Crystal & Space group & Method & Bulk modulus [GPa] \\
\hline
Re$_2$Mo$_2$S$_7$Te & Pm, no. 6 & rVV10 & 49 \\